Calculated properties

Crystal & Space group & Case & Functional & Effective mass of electrons [m_e] \\
\hline
C6H7NTe3 & P21/m & - & HISS & 1.26 \\
monoclinic C6H3Cl3 & No. 15 & at a pressure of 4 GPa & LDA (VWN) & 2.23 \\